Calculated properties

1. dehydrated a-SiO2 surface carrying free OH groups (1.4 per nm²) alongside strained, exposed Si atoms, N atom (bonded to H, C and Si; accepting an H bond from O, donating an H bond to O) of intact adsorbed SiH2(NHtBu)2, surface coverage 0.69 nm⁻²: HSE06 ΔSCF on r2SCAN+rVV10 geometries (remark: not checked against measurements; one small patch, and a learned potential made the glass; the surface is metastable, as it has a lower form) core-level N 1s binding-energy shift (relative to N bonded to H, C and Si in gaseous SiH2(NHtBu)2) 1.23 eV